According to PBEsol + Landauer transport, Ti on the Ni site at the Σ3 (111)[1-10] symmetric tilt grain boundary of CsCl-type NiAl (solute coverage 3.52 atoms/nm²) (remark: the same calculation in r2SCAN missed its lab check on pure metals' clean boundaries; the solute changed the boundary's structure; may not be converged) has a specific resistance added to the clean boundary's of 0.929 fΩ m², a specific resistance of 1.61 fΩ m², a mean electron reflection probability of 63.5 % and a Landauer conductance per area of 0.3951 ×10¹⁵ S/m².